Calculated properties

According to r2SCAN+D4, rhombohedral HfS3Se3Ti2 in No. 146 has a theoretical Kane parameter Ep for the transition across the lowest direct bandgap of 1.73 eV.